First-principles data

1. Au2Ba6BrI3 (C2/m, No. 12): r2SCAN+rVV10 ⟨V_Bader⟩(Ba) 31.7 Å³, ⟨V_Bader⟩(Au) 49.6 Å³, ⟨V_Bader⟩(I) 54.1 Å³, ⟨V_Bader⟩(Br) 40.2 Å³
2. Cu4Y5Zn (P4/mmm, No. 123): DFT (r2SCAN) ⟨V_Bader⟩(Y) 16.9 Å³, ⟨V_Bader⟩(Cu) 25.1 Å³, ⟨V_Bader⟩(Zn) 26.5 Å³